DFT results

Compound & Symmetry & Case & Functional & Lowest ω_opt(Γ) (< 0 if imaginary) [1/cm] \\
\hline
Cu2O & Pn-3m & -1.2% biaxial strain in the (111) plane & PET-OMAD-S (machine-learned potential) & 30.63 \\